First-principles data

r2SCAN with HSE06 band edges predicts that Ca vacancy in CaBi2Ta2O9 (space group Cmc21) (in the growth that favours it most) has a formation energy at the VBM for charge state +2 of 2.23 eV, a formation energy at the VBM for charge state +1 of 2.54 eV, a formation energy at the VBM for charge state -1 of 4.00 eV and a formation energy at the VBM for charge state -2 of 4.85 eV.

r²SCAN gives a (110) slab of Ag2Al2TeS3 (space group C2) (terminated by Ag over S and, on the other side, terminated by S over Al) a mean specific surface energy of 0.50 J/m², an occupied surface-state energy referenced to the valence band top of 0.48 eV and a mean tensile surface stress averaged over in-plane directions of -0.5 N/m.

HSE gives a (103) slab of Sr3V2H2O5 (space group Immm) (terminated by half a layer of O over Sr, from the bulk band edges) an electron affinity of 1.57 eV.

r2SCAN with HSE06 band edges predicts that Cl on O's site in Mo2O4(P2O7) (space group Pnma) (site 4c at 0.05 0.25 0.08) has a PL band width W(300 K) for hole capture by the 0 state of 0.67 eV.